IrRe3 [Pm-3m] by hybrid DFT (HSE06) -> calculated electronic band gap 0.00 eV